| crystal | system | method | remark | result |
|---|---|---|---|---|
| (100)-oriented copper with 7.9 × 10¹⁴ chlorine atoms/cm² added to its bare surface | recoil ejection of Cu from the surface, kick along the outward normal to the Cu atom, which has 8 Cu-Cu and 2 Cu-Cl bonds to the surface and lies 1.66 Å below the highest atom, 1.01 nm² cell at 0 K, one trajectory after a recoil of 6.237 eV, the departing fragment being the kicked atoms with any ligands that hung on them, less any that have broken away | r²SCAN molecular dynamics | - | height of the departing fragment above its starting position at 13.53 fs 0.58 angstrom; height of the departing fragment above its starting position at 24.96 fs 1.02 angstrom; height of the departing fragment above its starting position at 40.33 fs 1.56 angstrom; height of the departing fragment above its starting position at 53.88 fs 2.01 angstrom; height of the departing fragment above its starting position at 70.95 fs 2.54 angstrom; height of the departing fragment above its starting position at 89.69 fs 3.08 angstrom |
| reconstructed amorphous SiO2 with free OH after addition of HF at 0.7 per nm² | recoil ejection of SiF(OH) from the surface, centre-of-mass kick of 18.65 eV on SiF(OH) along the outward normal, anchored by 2 Si-O bonds, Si 1.39 Å under the highest atom, 1.45 nm² cell, 0 K, one trajectory, fragment defined as the kicked atoms plus attached ligands, excluding any that came off | r²SCAN molecular dynamics | a learned potential made the glass | height of the departing fragment above its starting position at 7.19 fs 0.53 angstrom; height of the departing fragment above its starting position at 15.5 fs 1.06 angstrom; height of the departing fragment above its starting position at 23.93 fs 1.52 angstrom; height of the departing fragment above its starting position at 36.54 fs 2.01 angstrom; height of the departing fragment above its starting position at 61.71 fs 2.50 angstrom; height of the departing fragment above its starting position at 103.71 fs 3.00 angstrom |
| Si(100)-(2×1):H with one H per dimer Si atom | recoil ejection of SiH from the surface, kick 50° from the outward normal at a random open azimuth to the group SiH as a whole, which has 3 Si-Si bonds to the surface and whose Si lies 1.39 Å below the highest atom, 1.18 nm² cell at 0 K, one trajectory after a recoil of 10.14 eV, the departing fragment being the kicked atoms with any ligands that hung on them, less any that have broken away | r²SCAN molecular dynamics | - | height of the departing fragment above its starting position at 10.08 fs 0.52 angstrom; height of the departing fragment above its starting position at 21.02 fs 1.01 angstrom; height of the departing fragment above its starting position at 36.19 fs 1.52 angstrom; height of the departing fragment above its starting position at 56.91 fs 2.02 angstrom; height of the departing fragment above its starting position at 80.11 fs 2.52 angstrom; height of the departing fragment above its starting position at 105.1 fs 3.01 angstrom |